HZO (space group Pc), F substituting for O neighboring Ti substituting for Hf, polar orthorhombic phase, Hf and Zr in alternate (001) planes, charge -1, spin 1, on the O site with 2 Hf and 1 Zr at a mean 2.11 Å, about C1 symmetry, nucleus: F with 1 Ti at 2.19 Å, 1 Hf at 2.23 Å, 1 Zr at 2.24 Å and 1 O at 2.47 Å, part of the defect, 2.19 Å from the atom with the most spin
functional: HSE06
remark: in a test radical the isotropic part was over 25% off the all-electron value
principal ¹⁹F hyperfine value (smallest in size): 2.31 MHz
principal ¹⁹F hyperfine value (middle in size): -2.95 MHz
principal ¹⁹F hyperfine value (largest in size): -9.70 MHz
core-polarization part of the isotropic ¹⁹F hyperfine coupling: -2.31 MHz